Simulation summary

[r2SCAN meta-GGA] orthorhombic Y2Ag3In (Fmmm): Ag–Ag nearest-neighbor distance = 2.76 angstrom, shortest Ag–In bond length = 2.77 angstrom, shortest Y–Ag bond length = 3.22 angstrom
[r2SCAN+rVV10] CsLiZnPo2 (I-4m2): shortest Li–Po bond length = 2.81 angstrom, shortest Zn–Po bond length = 2.81 angstrom, shortest Cs–Po bond length = 3.96 angstrom
[r2SCAN meta-GGA] tetragonal Ta5Co4P4 (I4/m): shortest Co–P bond length = 2.17 angstrom, shortest Ta–P bond length = 2.58 angstrom
[r2SCAN meta-GGA] monoclinic Y3Ni3Si (C2/m): shortest Ni–Si bond length = 2.27 angstrom, Ni–Ni nearest-neighbor distance = 2.45 angstrom, shortest Y–Ni bond length = 2.84 angstrom
[r2SCAN meta-GGA] triclinic CoNi4Ir (P-1): shortest Co–Ni bond length = 2.48 angstrom, Ni–Ni nearest-neighbor distance = 2.48 angstrom, shortest Ni–Ir bond length = 2.51 angstrom
[r2SCAN+rVV10] tetragonal RbCmSe4 (P4/nbm): Se–Se nearest-neighbor distance = 2.40 angstrom, shortest Cm–Se bond length = 3.02 angstrom, shortest Rb–Se bond length = 3.52 angstrom
[r2SCAN meta-GGA] hexagonal TaRuSi (P-62m): shortest Ru–Si bond length = 2.42 angstrom, shortest Ta–Si bond length = 2.67 angstrom
[r2SCAN meta-GGA] CeAc2CuS5 (Cmc21): shortest Cu–S bond length = 2.30 angstrom, shortest Ce–S bond length = 2.77 angstrom, shortest Ac–S bond length = 3.02 angstrom
[r2SCAN meta-GGA] trigonal Ba2NiSn6 (P-3m1): shortest Ni–Sn bond length = 2.59 angstrom, shortest Ba–Sn bond length = 3.65 angstrom
[r2SCAN meta-GGA] Ta7In (Cmmm): Ta–Ta nearest-neighbor distance = 2.82 angstrom, shortest Ta–In bond length = 2.99 angstrom
[r2SCAN+rVV10] monoclinic K5Pb2S5 (C2/m): shortest Pb–S bond length = 2.56 angstrom, shortest K–S bond length = 3.07 angstrom
[r2SCAN+rVV10] TlSbTeSe (R3m): shortest Sb–Se bond length = 2.95 angstrom, shortest Sb–Te bond length = 3.03 angstrom, shortest Tl–Se bond length = 3.14 angstrom
[r2SCAN meta-GGA] monoclinic CaYAl3O7 (P21): shortest Al–O bond length = 1.73 angstrom, shortest Y–O bond length = 2.28 angstrom, shortest Ca–O bond length = 2.36 angstrom
[r2SCAN meta-GGA] tetragonal EuCmV2O8 (I-4m2): shortest V–O bond length = 1.71 angstrom, shortest Eu–O bond length = 2.37 angstrom, shortest Cm–O bond length = 2.38 angstrom
[r2SCAN+U+rVV10] MoC4O4F6 (P-1): shortest C–O bond length = 1.24 angstrom, shortest C–F bond length = 1.32 angstrom, shortest Mo–O bond length = 2.14 angstrom
[r2SCAN meta-GGA] monoclinic KInGeO4 (P21/m): shortest Ge–O bond length = 1.74 angstrom, shortest In–O bond length = 2.16 angstrom, shortest K–O bond length = 2.54 angstrom
[r2SCAN meta-GGA] tetragonal Pd3Au12In (P4/mmm): Au–Au nearest-neighbor distance = 2.85 angstrom, shortest Pd–Au bond length = 2.86 angstrom, shortest Au–In bond length = 2.93 angstrom
[r2SCAN+rVV10] La4SnSeS2 (P2/m): shortest La–S bond length = 2.98 angstrom, shortest La–Se bond length = 3.10 angstrom, shortest La–Sn bond length = 3.13 angstrom
[r2SCAN+rVV10] monoclinic AgSbTeSe (Cm): shortest Sb–Se bond length = 2.51 angstrom, shortest Ag–Se bond length = 2.70 angstrom, shortest Ag–Te bond length = 2.82 angstrom
[r2SCAN meta-GGA] monoclinic PdPtSb4 (P21/c): shortest Pd–Sb bond length = 2.69 angstrom, shortest Pt–Sb bond length = 2.70 angstrom
[r2SCAN meta-GGA] rhombohedral scandium sesquisulfide (Sc2S3) (R-3): shortest Sc–S bond length = 2.54 angstrom
[r2SCAN meta-GGA] tetragonal CrNi6Sb (P4/mmm): shortest Cr–Ni bond length = 2.49 angstrom, Ni–Ni nearest-neighbor distance = 2.49 angstrom, shortest Ni–Sb bond length = 2.56 angstrom
[r2SCAN+rVV10] monoclinic Tl2NdPmSe4 (P2/m): shortest Pm–Se bond length = 2.94 angstrom, shortest Nd–Se bond length = 2.96 angstrom, shortest Tl–Se bond length = 3.30 angstrom
[r2SCAN+rVV10] trigonal Gd2PoS2 (P-3m1): shortest Gd–S bond length = 2.72 angstrom, shortest Gd–Po bond length = 3.37 angstrom